Simulation summary

When a (010)-oriented slab of titanium disilicide (TiSi2) (approx. thickness 10 Å, Al instead of the outermost Si) is calculated with DFT-PBE, the density of states within about 0.2 eV of the Fermi level is 0.622 states/eV per atom.